Simulation summary

| Formula | Space group | Theory | Mean net atomic charge of K from Bader analysis [e] | Mean net atomic charge of Tl from Bader analysis [e] | Mean net atomic charge of In from Bader analysis [e] | Mean net atomic charge of F from Bader analysis [e] |
|---|---|---|---|---|---|---|
| KTl2InF6 | P21/c | DFT (r2SCAN) | 0.89 | 0.88 | 2.17 | -0.80 |